Computed values

crystal, space group, system, functional, mean surface energy [J/m²], mean tensile surface stress averaged over directions [N/m]
Ni3N, P6_322, "(0001) surface, terminated by N over 3 Ni and, on the other side, terminated by 3 Ni over N", r2SCAN, 2.00, 2.5
alpha-TiCr2, -, "(3 1 1) surface, terminated by Cr over Ti and, on the other side, terminated by Ti over 3 Cr", r2SCAN, 3.22, 2.0